Calculated properties

PET-OMat, on slabs that it relaxed and DFT didn't gives Pa3Sb4 in I-43d (face: (1 0 0)) a weighted surface energy of the Wulff shape (slabs relaxed by MLIP only) of 0.90 J/m², a surface area contribution of the main facet family to the equilibrium morphology (slabs optimised with an ML potential alone) of 45 %, a flatness of the equilibrium crystal shape from slabs relaxed only with a machine-learned interatomic potential of 1, an equilibrium morphology elongation from slabs optimized solely with a machine-learned force field of 1, a sphericity Ψ of the Wulff construction from MLIP-relaxed slabs without DFT relaxation of 0.98 and a Wulff-shape A_{100}/A_total (MLFF-only slab relaxation) of 18.1 %.

PET-OMat, on slabs that it relaxed and DFT didn't predicts that Li3Rh2In3 in R3m has a weighted surface energy of the Wulff shape (slabs relaxed by MLIP only) of 0.852 J/m², a surface area contribution of the main facet family to the equilibrium morphology (slabs optimised with an ML potential alone) of 33 %, a flatness of the equilibrium crystal shape from slabs relaxed only with a machine-learned interatomic potential of 1.03, an equilibrium morphology elongation from slabs optimized solely with a machine-learned force field of 1 and a sphericity Ψ of the Wulff construction from MLIP-relaxed slabs without DFT relaxation of 0.94.

PET-OMat, on slabs that it relaxed and DFT didn't gives åkermanite-type Ba2Ge2MnO7 (face: (0 0 1)) a weighted surface energy of the Wulff shape (slabs relaxed by MLIP only) of 0.72 J/m², a surface area contribution of the main facet family to the equilibrium morphology (slabs optimised with an ML potential alone) of 38 %, a flatness of the equilibrium crystal shape from slabs relaxed only with a machine-learned interatomic potential of 1.28, an equilibrium morphology elongation from slabs optimized solely with a machine-learned force field of 1, a sphericity Ψ of the Wulff construction from MLIP-relaxed slabs without DFT relaxation of 0.94 and a Wulff-shape A_{001}/A_total (MLFF-only slab relaxation) of 1 %.